First-principles data

r2SCAN+rVV10 run on NbWS2Se2 [P3m1, no. 156], As incorporated on the Se sublattice (As(Se)) (site 3 of 4), substituted fraction x = 1/16 finished: substitution energy = 1.70 eV
DFT-HSE06 run on YAu2Al4Si [P4/nmm, no. 129], Pt incorporated on the Au sublattice (Pt(Au)) (5-fold site), substituted fraction x = 1/8 finished: substitution energy = -1.76 eV
rVV10 run on V3Au2 [I4/mmm, no. 139], neutral vanadium-on-Au antisite defect, 25 atoms/cell finished: density of states within about 0.4 eV of the Fermi level = 0.958 states/eV per atom, spin polarisation near the Fermi level = -0.86 %, net spin moment of the cell = 2.023 μB, largest spin moment on one atom = 1.410 μB
DFT-PBEsol run on Sr4IrO6 [R-3c], P substituting for O, 1 in 24 (remark: doubtful) finished: substitution energy = 4.31 eV